Computed values

compound & case & functional & remark & height above the mid-plane of the sheet [angstrom] \\
\hline
one Cs atom on a free-standing octahedral (1T) PtS$_{2}$ monolayer missing one S atom from its upper face & adatom arriving from the upper side, at its relaxed position & r2SCAN+rVV10 & this method missed its lab check & 3.17 \\